First-principles data

Formula; Space group; System; Theory; Remark; Result
interstitial O at the asymmetric 35.4° grain boundary (1 -4 1)/(-11 -4 5) (Σ27) in bcc Mo; -; site ranked 55 of 87 from the most stable by a learned potential, 0.79 solute atoms per nm²; RPBE; "not checked against measurements; the solute changed the boundary's structure"; solute segregation energy with respect to the most stable solute site in bulk Mo (negative for attraction) -1.85 eV
elementary step CH3NCH* → CH3N* + CH* on θ-CuAl2(001) with Al termination; -; -; harmonic transition-state theory on rev-vdW-DF2; this method missed its lab check on barriers; "log10(k_f/s⁻¹) at 200 °C 2.0; log10(k_f/s⁻¹) at 300 °C 3.9; log10(k_f/s⁻¹) at 400 °C 5.3; common logarithm of the rate constant of the back reaction in s⁻¹ per site, at 300 °C and unit coverages -6.5"
gas-phase dissociative electron attachment e⁻ + In(vinyl)2 → In(vinyl) + C2H3⁻; -; -; PBE0-D3(BJ)//ωB97X-D3(BJ); not checked against measurements; thermochemical reaction threshold ΔE(0 K) 0.88 eV
Ru(0001), with a quarter layer of O in hcp hollows (2×2); -; "surface Ru atom (bonded to H and 9 Ru; 1.2 Å below the adsorbate-free surface's top heavy atom) beside reacted HI (split into I (on Ru) and H (on Ru)), coverage 0.99 per nm²"; RPBE ΔSCF on r2SCAN+rVV10 geometries; "its lab check passed, but had no case like this; other products may be lower"; "Fermi-referenced Ru 3d5/2 XPS binding energy calibrated to a single measured peak 279.49 eV; E_B(Ru 3d5/2) − E_B(substrate Ru 3d5/2) -0.50 eV"
the gas-phase ion-pair formation e⁻ + SbOF3 → SbOF2⁺ + F⁻ + e⁻; -; -; CCSD(T)//ωB97X-D3(BJ); "not checked against measurements; a ground state's spin is unsure"; thermochemical reaction threshold ΔE(0 K) 11.79 eV
InGaZnO4; P2/m; vacancy of Ga next to a vacancy of O, with its cations ordered, on the O site with 2 Ga + 2 Zn neighbours at a mean 1.99 Å, net spin 1 μB at charge +2 and 2 μB at charge +1, in a metastable form at charge +2; HSE06; "may be a broken-symmetry spin state; one charge is never the lowest (negative U); from an extrapolated curve; such barriers missed their lab check, and real ones can be far lower"; "electron capture barrier from Marcus theory (initial charge state +2) 0.78 eV; E_b (Marcus), hole capture, q = +1 0.11 eV"
reaction Ru(EtCp)* → Ru* + (EtCp)* on Al-terminated RuAl(100); -; -; rev-vdW-DF2; this method puts whole depositions too far uphill; energy change of the surface reaction, each species adsorbed on its own 1.53 eV
cubic Sc2O3; -; interstitial Si (Si_i), each chemical potential set to the energy per atom of the pure element; r2SCAN with HSE06 band edges; "a lower state may be missing; an unsure finite-size correction; not checked against measurements"; "formation energy for E_F in the middle of the band gap 1.18 eV; stable charge state q at midgap E_F 4 e"
GaN; -; H-N pair (H_i–N_i), charge +1, spin 1/2, about C1 symmetry, nucleus: N with 1 H at 1.03 Å, 1 N at 1.34 Å and 2 Ga at 1.97 to 1.99 Å, part of the defect, 1.34 Å from the atom with the most spin; HSE06; -; p-projected spin magnetization within the atom's PAW sphere 0.121 electrons
the reaction SiFCH3* → SiCH3* + F* on Ir(111); -; -; optB88-vdW//rev-vdW-DF2; the same calculation in rev-vdW-DF2 missed its lab check; activation barrier relative to the adsorbed reactant 1.11 eV
the gas-phase reaction Ni(EtCp)2 + H2 → Ni(EtCp)H + EtCpH; -; -; r2SCAN-D4//PBE0-D3(BJ); "not checked against measurements; the saddle lies below the separated products; oxidative addition wasn't searched"; ΔH^‡ at 298 K for one step, referenced to isolated reactants 134.2 kJ/mol
wurtzite BeO; P63mc; Li on Be's site, in its lowest form at each charge; r²SCAN; not checked against measurements; "lowest eigenvalue of the elastic dipole tensor in charge state -1, with the Fermi level at the VBM (positive for lattice expansion) 2.0 eV; P_2 (principal elastic dipole components ordered P_1 ≤ P_2 ≤ P_3, positive = expansive), q = -1, E_F = E_VBM 9.6 eV; maximum principal elastic dipole, charge -1, E_F − E_VBM = 0 (positive for expansion) 9.6 eV"
Rh; #225; substitutional Pd (Rh site) at the 1/2⟨110⟩ dislocation of 60° character, b = 1/2⟨110⟩, line direction ⟨110⟩, slip plane (111), defect spacing of 8.0 Å along the line; PBEsol; -; "d_NN(Pd) in the bulk 2.69 Å; q_Löwdin(Pd), bulk 0.25 e"
an interstitial O2 molecule in amorphous In-Zn oxide (In:Zn = 1:1); -; charge -1, as a superoxide ion, with O bonded to In at 2.42 Å, and O bonded to In at 2.25 Å, Zn at 2.41 Å; r²SCAN; a learned potential made the glass; "distance between the two bonded oxygen atoms 1.330 Å; largest harmonic vibrational wavenumber with only the defect atoms free to move 1131 cm^-1; average partial charge of that oxygen from Bader analysis -0.42 e"
chlorinated monoclinic HfO2(-111), with 9.2 Cl per nm²; -; reaction Hf* + 4 Cl* + 3 C2H6(g) → Hf vacancy + HfCl(C2H5)3(g) + 3 HCl(g) at a top Hf atom (originally bonded to 4 O and 3 Cl), 1.31 nm² cell; r2SCAN+rVV10; "this method missed its lab check on which materials etch; includes the strain of a crowded layer; may include a rearrangement of the surface"; overall reaction energy per atom removed 8.38 eV
gas-phase reaction PdCl2(cod) → PdCl(cod) + Cl; -; cod: 1,5-cyclooctadiene; a collision-limit estimate on CCSD(T)//PBE0-D3(BJ); not checked against measurements; "maximum possible log10 k∞ at 200 °C, k∞ in s⁻¹ -13.7; maximum possible log10 k∞ at 300 °C, k∞ in s⁻¹ -8.2; maximum possible log10 k∞ at 400 °C, k∞ in s⁻¹ -4.3"
the aqueous cleavage of the Si-Br bond of SiH2(SiH3)-Br (a cluster model of silicon after a halogen's etch) by HF2⁻; -; 3 further explicit waters, etchant at 1 mol/L, associative path; LC-ωPBE-D3(BJ)/SMD//B3LYP-D4; "this method missed its lab check; rough, as its top isn't a saddle"; "Gibbs free energy barrier at 25 °C (largest rise from the reactants or any preceding minimum) 33.3 kJ/mol; decadic logarithm of the Eyring–Polanyi rate per bond in s⁻¹ at 25 °C with etchant at 1 mol dm⁻³ 7.0"
bare (110) face of tungsten; -; "reaction Mo(NMe2)4 → Mo(NMe2)3* + NMe2* (Mo(NMe2)4 = tetrakis(dimethylamido)molybdenum) at a full inhibitor layer of acetic acid (bound by AcOH → C2H3O2* + ½ H2; 7.4 per nm²), less one molecule per cell,, lateral cell area: 1.48 nm²"; r2SCAN+rVV10; "not checked against measurements; from a constrained structure, not a true saddle; the inhibitors move aside, over an unknown barrier"; "transition-state level, with the zero of energy at the separated reactants 3.70 eV; ΔE‡ (from the adsorbed state) 4.16 eV; inhibitor-induced shift in transition-state energy (inhibited minus uninhibited surface, each at its best site) 8.51 eV"
B19′ ZrCu martensite; -; r²SCAN geometry, a < b < c setting; PBEsol + Boltzmann transport with a constant mean free path; "the same calculation in r2SCAN missed its lab check; the lattice has imaginary phonons at 295 K in one or more functionals; the mean Hall coefficient's sign depends on the scattering that is assumed"; ordinary Hall coefficient R_0 in the weak-field limit at 295 K, averaged over directions (negative for electron-like carriers) -0.204 ×10⁻¹⁰ m³/C
gas-phase dissociative ionization e⁻ + SiF3(dmae) → SiF2(dmae) + F⁺ + 2 e⁻; -; dmae: 2-dimethylaminoethoxo; ωB97M-V//ωB97X-D3(BJ); not checked against measurements; thermochemical reaction threshold ΔE(0 K) 24.32 eV
a-SiO2 functionalized with OH at 4.1 groups/nm²; -; "O atom (in C4H11O2Si; bonded to C and Si) of the adsorbed product of the step O-Si(nPr)(OMe)2* + H2O → O-Si(nPr)(OH)(OMe)* + MeOH (earlier: Si(nPr)(OMe)3 binds at O-H and loses OMe as MeOH), adsorbate coverage of 0.69 per nm²"; r2SCAN on r2SCAN+rVV10 geometries; "one small patch, and a learned potential made the glass; the surface is metastable, as it has a lower form; the product may have lower forms"; "O Bader charge (ground state) -1.39 e; O Bader charge (core-hole state, incl. hole charge) -0.77 e; adsorbate's uptake of Bader electrons in response to core ionisation (overstates the charge transfer) 0.09"
monoclinic ZrO2; -; vacancy-assisted diffusion of substitutional Sn on Zr sites, path: the lowest for long-range travel along one line, charge -4; r²SCAN; not checked against measurements; barrier height for migration 2.38 eV
hexafluoroacetylacetone (enol) adsorbed on bare InP(110); -; coverage 0.68 per nm², intact; RPBE-D3//r2SCAN+rVV10; the same calculation in r2SCAN+rVV10 missed its lab check; adsorption energy E_ads (negative = exothermic) -0.65 eV
monoclinic Ga2O3; -; Co at the Ga position (Co_Ga), octahedral Ga position, charge q = 0, defect density 1e20 cm⁻³; HSE06 (partly with r2SCAN force constants) + T-matrix and Boltzmann transport; "the same calculation in r2SCAN missed its lab check; the longest shear waves are probably too slow"; mean phonon-defect scattering rate τ⁻¹ at 1 THz from the mass perturbation V_M alone 0.0019 ns⁻¹
amorphous MoO3 with 4.1 OH per nm² (a model of molybdenum's native oxide), carrying the product of O-H* + MoO2Cl2 → O-MoO2Cl* + HCl; -; H2 adsorbed, lateral cell area: 1.46 nm²; transition-state theory on HSE06-D3(BJ)//r2SCAN+rVV10; "not checked against measurements; one patch of a glass that a learned potential made; the precursor's own reaction is doubtful"; "lg(k_des/s⁻¹), molecular desorption, T = 150 °C 12.2; lg(k_des/s⁻¹), molecular desorption, T = 250 °C 12.1; lg(k_des/s⁻¹), molecular desorption, T = 350 °C 12.0; lg(k_des/s⁻¹), molecular desorption, T = 450 °C 11.9"
clean (100)-oriented TiN surface; -; full inhibitor layer of dichlorodimethylsilane (bound by SiMe2Cl2 → SiC2H6Cl* + Cl*), 1.78 nm² surface unit cell, packing density 1.7 molecules/nm²; optB88-vdW//r2SCAN+rVV10; "r2SCAN+rVV10 missed its lab check on layers' densities and losses; its electronic state is in doubt"; "average ΔE of reaction per molecule -1.61 eV; reaction energy of re-inserting the least stable molecule into the layer -1.61 eV"
interstitial H near the interface of amorphous SiO2 on amorphous InGaZnO4; -; 0.6 Å into the amorphous SiO2 from interface 2, bonded to 1 O at charge +1, bonded to 1 In + 1 Zn at charge -1, Fermi level at the VBM of amorphous InGaZnO4, against H2 molecules; r²SCAN; "one site in one model; not checked against measurements"; ΔH_f (q = +1) -2.11 eV
wurtzite Al0.75Sc0.25N doped with 16.7% La on the cation sites; -; (0001) film, ε_xx = ε_yy = +2%, single SQS cell (Al28Sc12La8N48); r2SCAN+rVV10; this method missed its lab check; k_t² 18.5 %
gas-phase reaction InMe2(SiMe3) → InMe2 + SiMe3; -; -; a collision-limit estimate on r2SCAN-D4//PBE0-D3(BJ); not checked against measurements; "maximum possible log10 k∞ at 200 °C, k∞ in s⁻¹ -7.5; maximum possible log10 k∞ at 300 °C, k∞ in s⁻¹ -2.9; maximum possible log10 k∞ at 400 °C, k∞ in s⁻¹ 0.2"
HfCp2Cl2 adsorbed on 4H-SiC(0001), with one OH on each top Si atom; -; not dissociated, surface concentration 1.02E14 cm-2; r2SCAN+rVV10; an idealized termination; "q_ads (Bader, net) 0.01 e; E_vac(after adsorption) − E_vac(before adsorption) 0.28 eV"
gaseous BiH; -; name: bismuth monohydride; B2GP-PLYP-D3(BJ)//ωB97X-D3(BJ); not checked against measurements; "vertical IE 8.01 eV; E(neutral) − E(anion) with both at the neutral equilibrium geometry 1.16 eV; AEA 1.18 eV; anion vertical electron detachment energy (VEDE) 1.17 eV"
one additional F atom incorporated in an amorphous MoN matrix; -; averaged over structural models, ZPE neglected; r²SCAN; "not checked against measurements; a most stable site has a host atom moved to another place, and a lower one may have been missed; a learned potential made the glass"; E_sol (most stable site, per atom, vs. F2 gas) -3.35 eV